DFT results

Within DFT (PBEsol), the (001) surface of C49-TiSi2 (film 5.4 angstroms in thickness) is found to have a WF of 4.49 eV. When TiSi2 (Fddd) is measured, the work function is 4.1 eV.

The (11-20) surface of Sn2CuNi3 [#187] (film 8.6 angstroms in thickness) was studied in DFT (PBE), where its WF equals 4.45 eV.

AlCuCo [#107] was studied in DFT (PBEsol), where its near-Fermi-level density of states (DOS, window half-width ≈ 0.2 eV) equals 0.498 states/eV per atom, its average band velocity magnitude at EF equals 3.756 10⁵ m/s, its Voigt–Reuss–Hill shear modulus equals 81.02 GPa, its Hill Young's modulus EH equals 210.6 GPa, its c11 equals 240.1 GPa and its c12 equals 139.7 GPa.

BiSbSeTe2 [#12] was studied in MACE-MPA-0+D3(BJ) (machine-learned potential), where its Voigt–Reuss–Hill shear modulus equals 17.85 GPa, its Hill Young's modulus EH equals 45.51 GPa and its isotropic Poisson ratio (VRH) equals 0.275.

A sheet of m-GaTe (1L nanosheet) was studied in PBE+D3 (remark: doubtful: it includes the strain energy of another functional's geometry), where its cleavage energy Ecl equals 0.38 J m-2.

Within AM05, the (001) surface of Co3Fe [#15] (film 6.1 angstroms in thickness) is found to have a near-Fermi-level density of states (DOS, window half-width ≈ 0.2 eV) of 1.015 states/eV per atom, a spin polarisation of the electronic states near the Fermi level of -48.04 % and a max. atomic spin moment ms of 2.697 μB.

Within RPBE, the (001) surface of CuCo2 [#12] (film 11.3 angstroms in thickness) is found to have a WF of 4.31 eV.

CsRbSnBr2Cl4 [I-4m2] was studied in DFT (PBE), where its atomic volume equals 34.6 Å3/atom.